First-principles data

[HSE06] BaMgGe (space group P2₁3, no. 198), (1 1 0) facet, 10.2 Å thick: electron affinity = 2.1 eV
[PET-OMAD-S (machine-learned potential)] SrMg₂AuGa (space group I4mm, no. 107), calcium-for-magnesium substitution (Ca_Mg), 1/10 substitution: energy of substitution = 0.1 eV
[HSE06] In2Au2Sn (space group P-3m1): density of electronic states g(E) within roughly 0.2 eV on either side of the Fermi level = 0.325 states/eV per atom
[r2SCAN] β-Mg₂P₂O₇ (space group C2/m, no. 12): effective mass of electrons = 0.47 m₀
[r²SCAN+SOC] Nb₁₄VSn (space group P4/mmm, no. 123), neutral missing niobium atom (Va_Nb) (site 2 of 5), 32-atom supercell, elemental reference states: defect formation enthalpy ΔHf = 2.3 eV
[r²SCAN+D3(BJ)-ATM+SOC] ordered Ba₀.₅Sr₀.₂₅Ca₀.₂₅ (space group P4mm, no. 99) (remark: doubtful: it includes the strain energy of another functional's geometry): ΔHf = 0.0 eV/atom
[HSE12s] Sc₅PtIn₄ (space group P4/mmm, no. 123), (1 1 0) facet, 9.2 Å thick (remark: doubtful: it includes the strain energy of another functional's geometry): surface energy = 1.0 J/m²
[BEEF-vdW] In₂Sb₄Se₄Te₅, 2D form: calculated max. energy gap near EF = 0.420 eV, calculated HOMO-LUMO energy gap ΔEHL = 0.420 eV
[PBEsol] Nb2Mo3Si10 (space group Fmmm), neutral Si-on-Mo antisite (site 1 of 2), 45-atom cell, from the pure elements: defect formation enthalpy ΔHf = 3.8 eV
[r²SCAN+rVV10] Sc2C (space group P-3m1), Co substituting for Sc, 1 in 18: energy of substitution = 2.0 eV
[MACE-MPA-0 (machine-learned potential)] ScAl₅N₆ (space group P31m, no. 157): Hill-averaged shear modulus GH = 90.81 GPa, Young's modulus (Voigt–Reuss–Hill average) = 229.9 GPa, c11 = 312.7 GPa, c12 = 123.4 GPa, c13 = 97.81 GPa, c33 = 230.4 GPa
[r2SCAN] AgAl8 (space group I4/mmm), (110) surface, 12.1 Å film: surface energy = 1.1 J/m²
[TASK] AgZnAsO₄ (space group I-4, no. 82), (1 0 0) facet, 5.0 Å thick: ionisation energy = 6.5 eV
[rVV10] In2Te3 (space group P1): ΔHf = -0.2 eV/atom [observed: In2Te3 (F-43m): formation enthalpy = -192 kJ/mol]
[HSE06] Ag2InBS4 (space group I-4), (100) surface, 8.3 Å film: mean distance to the closest neighbouring atom = 2.116 angstrom, extent of the slab's atomic coordinates along the surface normal = 8.272 angstrom, minimum atomic pair distance r_min = 1.893 angstrom
[mBEEF] Ti₅Sb₃, slab cut parallel to the (101) plane, thickness ≈ 7 Å: density of electronic states g(E) within roughly 0.2 eV on either side of the Fermi level = 0.950 states/eV per atom
[optB88-vdW] HfTaSe₂Te₂ (space group C2/m, no. 12), 2D form, 1 monolayer (remark: doubtful): density of electronic states g(E) within roughly 0.2 eV on either side of the Fermi level = 0.512 states/eV per atom
[PBEsol] MoNi₂Zn, slab cut parallel to the (110) plane, ≈7 Å thick, Mo → W substitution at the outermost Mo sites: calculated energy band gap = 0.0 eV
[r2SCAN] In₃Al₃GaP₂As₅ (space group Cm, no. 8): harmonic average of the effective mass of holes over crystal directions = 0.220 m₀, Hill-averaged shear modulus GH = 39.29 GPa, Young's modulus (Voigt–Reuss–Hill average) = 99.30 GPa, enthalpy of mixing ΔH_mix from the Cm end members In₃Al₄P₂As₅ and In₃Ga₄P₂As₅ = 1.678 meV per atom, Poisson's ratio (Hill) = 0.264, Vickers hardness predicted by an empirical model = 5.933 GPa
[SG4] Bi₅SbS₄Te₅ (space group Cm, no. 8): calculated energy band gap = 0.7 eV
[PBEsol+SOC] Rb₂AcOsO₆ (space group Fm-3m, no. 225), chlorine-for-oxygen substitution (Cl_O), with 16.7% chlorine: density of electronic states g(E) within roughly 0.4 eV on either side of the Fermi level = 0.537 states/eV per atom
[r2SCAN] cubic Hf3N4 (space group I-43d), Ti substituting for Hf, 1 in 12: unit-cell parameter a = 6.686 angstrom, average nearest-neighbor distance at the 8-coordinate dopant site = 2.286 angstrom, relative change in volume per atom = -0.894 %
[PBEsol+SOC] MnSnSe₄ (space group C2/m, no. 12): magnetic moment per atom = 0.5 μB per atom
[optB88-vdW] Mg4CuIn (space group C2/c), Zn substituting for Mg (13-fold site), 1 in 16 (remark: doubtful: it includes the strain energy of another functional's geometry): energy of substitution = 0.3 eV